## polar orthorhombic (Pca21) HfO2 with Cr on 12.5% of the cation sites and compensating vacancies on 3.12% of the O sites, 0 GPa, Hf28Cr4O62 quasirandom supercell, single configuration
PBEsol results
remark: not checked against measurements
unit-cell dimension a: 5.200 Å
b-axis lattice constant: 4.988 Å
unit-cell dimension along the c axis: 5.039 Å

## Ruddlesden-Popper phase Sr4Ti3O10, (001) film at +2% biaxial strain, space group Aea2, the ideal Ruddlesden-Popper cell's axes a ≤ b
LDA results
remark: the same calculation in r2SCAN+rVV10 missed its lab check; the cell is polar, so this may be a frozen ferroelectric's response; r2SCAN+rVV10 missed a lab check of how strain shifts anatase's soft mode
soft-mode frequency ω_s in the a direction: 121 cm⁻¹
soft-mode frequency along the b axis: 121 cm⁻¹
ω_soft (E ∥ c): 181 cm⁻¹
soft-mode fraction of the ionic dielectric tensor component ε_ion,aa: 0.29
Δε_soft/ε_ion along b: 0.29
fraction of the c-axis ionic permittivity due to the soft mode: 0.24

## monoclinic InGaZnO4 (indium gallium zinc oxide) (space group P2/m), Au-for-Ga substitution, Ga and Zn ordered in rows, charge +1, spin 1/2, about Cs symmetry, nucleus: Ga with 5 O at 1.89 to 2.10 Å, 2.1 Å from the atom with the most spin
r2SCAN on HSE06 geometries results
⁶⁹Ga quadrupole coupling constant: 19.5 MHz
Voronoi spin population of the atom: -0.005 electrons

## polar orthorhombic (Pca21) ZrO2 with Mg on 3.12% of the cation sites and compensating vacancies on 1.56% of the O sites, no applied stress, one quasirandom Zr31MgO63 supercell, single-domain homogeneous reversal by way of the T phase (P4_2/nmc)
LDA results
remark: the same calculation in r2SCAN+rVV10 missed its lab check; real films switch at far lower fields
intrinsic coercive field from the maximum slope of the switching path, forward: 8.1 MV/cm
backward-switching intrinsic E_c, from the steepest gradient of the energy–polarization path: 7.4 MV/cm

## P at the Σ11 (113)[1-10] symmetric tilt grain boundary in fcc Cu, substituting for Cu, 1.18 solute atoms per nm²
r²SCAN results
shortest P-Cu contact: 2.34 Å
P solute Bader net charge: -0.55 e
expansion normal to the boundary relative to the clean boundary: 0.01 Å

## hexafluoroacetylacetone (enol) adsorbed on hydroxylated bixbyite Y2O3(111), with 3.1 bridging OH per nm², molecular adsorbate, areal density 0.52 nm⁻²
ωB97M-V//r2SCAN+rVV10 results
remark: not checked against measurements; at best metastable, as a reacted form is lower in r2SCAN+rVV10
adsorption energy, defined as E(adsorbate/surface) − E(surface) − E(free adsorbate): -2.77 eV

## α-quartz SiO2, B-for-Si substitution paired with an As-for-Si substitution, charge -1, spin 1/2, about C1 symmetry, nucleus: O with 1 B at 1.49 Å and 1 As at 1.77 Å, 1.77 Å from the atom with the most spin
r2SCAN on HSE06 geometries results
remark: this charge is never the stable one; in a test radical the isotropic part was over 25% off the all-electron value
isotropic ¹⁷O HFCC: -81.6 MHz
b(¹⁷O) in A∥ = a + 2b: -51.7 MHz

## Σ17 [1-10](223) STGB of an fcc silver bicrystal
r²SCAN results
remark: not checked against measurements
work of separation of the perfect crystal along the grain boundary planes: 2.01 J/m²

## a C dangling bond (backed by three Si) near the interface of SiO2 on the polar faces of 4H-SiC (model 3), 0.8 Å into the 4H-SiC from interface 2, the C face, (000-1), of 4H-SiC against SiO2, total charge 0, reaction: C-H → bare C + H in a nearby bond
HSE06 + transition-state theory with a kT/h prefactor results
remark: one path at one site in one model; the bonds that change differ from those named; this method missed its lab check
common logarithm of the forward rate coefficient in s⁻¹, with zero-point correction, at 125 °C: -31.8
common logarithm of the forward rate coefficient in s⁻¹, with zero-point correction, at 400 °C: -13.3
decadic logarithm of the ZPVE-corrected rate constant of the reverse reaction in s⁻¹ at 125 °C: 10.0
decadic logarithm of the ZPVE-corrected rate constant of the reverse reaction in s⁻¹ at 400 °C: 11.4

## tetragonal (P42/nmc) HfO2 with Ti on 3.12% of the cation sites, stress-free, one quasi-random Hf31TiO64 cell
LDA results
remark: the same calculation in r2SCAN+rVV10 missed its lab check
total energy relative to the ferroelectric orthorhombic phase (Pca21): 62.7 meV per formula unit

## single Pd adatom on free-standing monolayer h-BN with an H-terminated six-atom ring vacancy (6 rim atoms, one H each)
rev-vdW-DF2 on r2SCAN+rVV10 geometries results
remark: the same calculation in r2SCAN+rVV10 missed its lab check
E_bind at the most favourable binding site, free-atom reference, positive when bound: 1.35 eV
energy of the transition state for crossing the sheet, with the free atom as zero: -1.33 eV
energy of the most strongly bound site measured from the adatom state on the pristine sheet: -0.24 eV
energy at the top of the pass-through path measured from the adatom state on the pristine monolayer: -0.22 eV

## amorphous Al2O3 with 7.2 OH per nm², MoCl5 adsorbed on a full inhibitor layer of benzotriazole (bound by benzotriazole + OH* → C6H4N3* + H2O; 3.6 per nm²), 1.11 nm² cell
transition-state theory on r2SCAN+rVV10 results
remark: not checked against measurements; one patch of a glass that a learned potential made; the slab has a lower form; with estimated vibrations
activation energy of non-dissociative desorption at 400 °C (Arrhenius): 0.57 eV
log10 of the frequency factor for molecular desorption in s⁻¹ at 400 °C: 16.5
log10[k_des,mol (s⁻¹)] at 250 °C: 11.0
log10[k_des,mol (s⁻¹)] at 400 °C: 12.3
log10[k_des,mol (s⁻¹)] at 550 °C: 13.0

## neutral loss of PH3 on electron ionization of gaseous AuCl(PH3) (products: AuCl⁺ + PH3 + 2 e⁻)
PBE0-D3(BJ)//ωB97X-D3(BJ) results
remark: not checked against measurements
thermochemical threshold E_th(0 K): 12.71 eV

## tetragonal intermetallic RhGa3 (space group P4_2/mnm), r2SCAN-relaxed structure
PBEsol results
v_F (Fermi-surface average): 3.66 ×10⁵ m/s

## surface reaction SiClN(CH3)2_ads → SiN(CH3)2_ads + Cl_ads on CoSi(100), Co/Si termination
rev-vdW-DF2 results
remark: this method missed its lab check; the saddle has no imaginary mode on a rigid slab; an earlier saddle may be higher
energy barrier for the surface reaction from the adsorbed initial state: 0.43 eV

## Ta2O5 (amorphous), one H2 molecule, at one supercell's bottleneck, ringed by 6 Ta and 6 O atoms and centred 1.74 Å from the nearest atom of the empty host, with a closest H–O contact of 2.11 Å
transition-state theory on r2SCAN+rVV10 results
remark: not checked against measurements; a learned potential made the glass; bonds of the glass change; uncertain by an order of magnitude or more; a real film may be far more permeable
decadic logarithm of the gas permeability coefficient in mol·m⁻¹·s⁻¹·Pa⁻¹ for that cell at infinite dilution and 25 °C: -38.6
decadic logarithm of the gas permeability coefficient in mol·m⁻¹·s⁻¹·Pa⁻¹ for that cell at infinite dilution and 200 °C: -29.2
decadic logarithm of the gas permeability coefficient in mol·m⁻¹·s⁻¹·Pa⁻¹ for that cell at infinite dilution and 400 °C: -24.4

## pristine W(110), reaction Zr(NMe2)4 → C8H23N4Zr* + H* (by C-H scission; Zr(NMe2)4 = tetrakis(dimethylamido)zirconium) at a full inhibitor layer of bis(dimethylamino)dimethylsilane (bound by SiMe2(NMe2)2 → SiC4H12N* + C2H6N*; 1.3 per nm²), 1.48 nm² supercell, gas pressure 10 Pa
transition-state theory on rev-vdW-DF2//r2SCAN+rVV10 results
remark: not checked against measurements; other bonds change too; with estimated vibrations
base-10 logarithm of the reverse rate coefficient in s⁻¹ at 250 °C: 4.2

## bare Ru(0001) surface, Ti atom (bonded to 4 Cl, and to Ru of the surface) of intact adsorbed TiCl4, surface concentration Γ = 0.99 nm⁻²
PBEsol ΔSCF on r2SCAN+rVV10 geometries results
remark: not checked against measurements; less sure for a transition metal in a compound
titanium 2p3/2 core-electron binding energy shift (ΔCEBE) from Ti bonded to 4 Cl in gaseous TiCl4, after addition of the work function of the surface without adsorbate: -4.87 eV

## [CeBr(H2O)8]2+ in water, tricapped trigonal prismatic, doublet
B3LYP-D4/C-PCM with no outer waters results
highest harmonic frequency: 3841 cm⁻¹

## m-HfO2, Se-for-O substitution, O sublattice position coordinated by 3 Hf atoms, mean separation 2.08 Å, total spin magnetization 0 μB (charge state +6), 1 μB (charge state +5), metastable state of the +5 defect
r²SCAN results
remark: it has rearranged away from the named sites; one charge is never the lowest (negative U); an unsure charge correction; such values missed their lab check
emission bandwidth at 0 K for electron capture by a center of charge +6: 0.47 eV

## IrAl (space group Pm-3m), free-standing 0.64 nm thick (110) film, 3 atomic layers, with 7.9 H atoms/nm² adsorbed in an ordered layer on the top face
PBEsol on rescaled r2SCAN geometries results
remark: not checked against measurements
adsorption energy per H atom relative to ½ H2 (negative = bound, no ZPE): -0.78 eV

## cubic C (space group Fd-3m), Zn at a substitutional site, charge state +1, 3 unpaired electrons, free-carrier scattering neglected, defect concentration 1 × 10²⁰ cm⁻³
PBEsol (partly with r2SCAN force constants) + T-matrix and Boltzmann transport results
remark: the same calculation in r2SCAN missed its lab check on dopants that give free carriers; leaves out scattering by the defect's spin or reorientation; from a small supercell, whose images affect the defect strongly
lattice thermal conductivity at 300 K with defect scattering from the mass difference only: 636 W/(m K)
κ_lat at 300 K with the defect modeled as a pure force-constant perturbation: 870 W/(m K)

## Si(100)-(2×1) with one F on each dimer atom and adsorbed HfCl4, molecular adsorbate, areal density 0.85 nm⁻²
rev-vdW-DF2//r2SCAN+rVV10 results
remark: not checked against measurements; at best metastable, as a reacted form is lower in r2SCAN+rVV10
adsorption energy, defined as E(adsorbate/surface) − E(surface) − E(free adsorbate): -0.44 eV

## gas-phase reaction Ir(C5Me5)(chd) + H2 → IrH(chd) + C5Me5H, chd: 1,3-cyclohexadiene
transition-state theory on ωB97M-V//PBE0-D3(BJ) results
remark: not checked against measurements; the saddle lies below the separated products; oxidative addition wasn't searched
log10 of the effective first-order rate constant in s⁻¹ for 100 Pa of coreactant at 200 °C: -17.9
log10 of the effective first-order rate constant in s⁻¹ for 100 Pa of coreactant at 300 °C: -12.9
log10 of the effective first-order rate constant in s⁻¹ for 100 Pa of coreactant at 400 °C: -9.4

## tetragonal (P42/nmc) Hf0.5Zr0.5O2 with N on 1.56% of the anion sites and F on 1.56% of the anion sites, stress-free, one quasi-random Hf16Zr16O62NF cell
PBEsol results
remark: the same calculation in r2SCAN+rVV10 missed its lab check; functionals disagree widely
mean static dielectric constant at fixed strain: 69.1
smallest principal component of the clamped static dielectric tensor: 19.8
middle eigenvalue of the static dielectric tensor at fixed strain: 74.4
largest principal static dielectric constant at fixed strain: 113.1

## surface reaction C2H5_ads → CH3CH_ads + H_ads on Al3Sc(111), Al/Sc termination
optB88-vdW//rev-vdW-DF2 results
remark: the same calculation in rev-vdW-DF2 missed its lab check
energy barrier for the surface reaction from the adsorbed initial state: 0.93 eV

## β-Si3N4(0001) with 6.0 NH2 and 6.0 NH per nm², reaction N-H* + SiH2Cl2 → N-SiH2Cl* + HCl (first ligand exchange), 1.50 nm² cell
HSE06-D3(BJ)//r2SCAN+rVV10 results
remark: r2SCAN+rVV10 missed its lab check on barriers; the saddle may be that of another motion
energy barrier measured from the adsorbed state: 0.36 eV
TS energy vs. separated reactants: -0.35 eV
backward barrier from the adsorbed products: 0.43 eV
energetic span δE, max(E_j − E_i) with state j after state i, desorption included: 0.72 eV

## oxidation of the Ge-Si bond in the SiGe cluster model Ge(GeH3)(SiH3)(OH)-SiH3 by aqueous peracetic acid, 3 additional explicit water molecules, 1 M etchant, stepwise oxidation
PBE0-D3(BJ)/SMD//B3LYP-D4 results
remark: this method missed its lab check; in ωB97M-V/SMD it lies below a neighboring minimum, so is no barrier from that side
ΔG of TS2 vs. separated reactants (H transfer, 25 °C): 61.0 kJ mol⁻¹

## gaseous ZrCl2(NSi2H6), name: dichloro(disilylamido)zirconium
ωB97M-V//ωB97X-D3(BJ) results
remark: not checked against measurements
ionization energy (adiabatic, cation rearranged): 6.43 eV

## Si(OH)4⁺ → OH⁺ + Si(OH)3 (gas phase)
ωB97M-V//ωB97X-D3(BJ) results
remark: not checked against measurements
0 K dissociation energy: 7.94 eV

## the gas-phase addition MoO2F2 + N2H4 → MoO(NH2NH)(OH)F2
r2SCAN-D4//ωB97X-D3(BJ) results
remark: not checked against measurements
enthalpy change of the reaction at 298 K: -65.7 kJ mol⁻¹

## adlayer of dmap on Ni/Si-terminated NiSi(111), 1.54 nm² cell, dmap: 1-dimethylamino-2-propoxide
rev-vdW-DF2 results
remark: not checked against measurements
coverage-dependent average formation energy per adsorbate, θ = 0.6 nm⁻², relative to CH4, H2O, NH3 and H2 in the gas phase: 2.42 eV
coverage-dependent average formation energy per adsorbate, θ = 1.3 nm⁻², relative to CH4, H2O, NH3 and H2 in the gas phase: 2.53 eV
coverage-dependent average formation energy per adsorbate, θ = 1.9 nm⁻², relative to CH4, H2O, NH3 and H2 in the gas phase: 2.62 eV
coverage-dependent average formation energy per adsorbate, θ = 2.6 nm⁻², relative to CH4, H2O, NH3 and H2 in the gas phase: 2.62 eV
coverage-dependent average formation energy per adsorbate, θ = 3.9 nm⁻², relative to CH4, H2O, NH3 and H2 in the gas phase: 3.17 eV